ReGa<sub>3</sub> (P4<sub>2</sub>/mnm) by DFT (r2SCAN) → wavelength (dip in reflectance) 550 nm, reflectance (dip in reflectance) 37 %